Task: estimate the r²SCAN on HSE06 geometries result for substitutional Ru in diamond (C) (charge -1, spin 1/2, about C3v symmetry, nucleus: C with 4 C at 1.50 to 1.56 Å and 1 Ru at 2.47 Å, 2.47 Å from the atom with the most spin, mean of 3 alike) (remark: in a test radical the isotropic part was over 25% off the all-electron value).
Answer: ¹³C isotropic hyperfine parameter a_iso -8.42 MHz and dipolar part of the ¹³C hyperfine interaction, (A∥ − A_iso)/2 -0.81 MHz

Q: What does PBEsol on HSE06 geometries give for a pair made of a Ga-for-Si substitution and a native C interstitial in 4H-SiC (4H polytype, charge 0, spin 1/2, on the quasi-cubic site of Si, about Cs symmetry, nucleus: C with 3 Si at 1.85 to 1.86 Å and 1 Ga at 1.96 Å, 2.86 Å from the atom with the most spin, mean of 2 alike)?
A: The ¹³C isotropic hyperfine parameter a_iso is 8.31 MHz, the dipolar part of the ¹³C hyperfine interaction, (A∥ − A_iso)/2 is 1.18 MHz and the spin-up minus spin-down electron count in the atom's Voronoi cell is 0.010 electrons.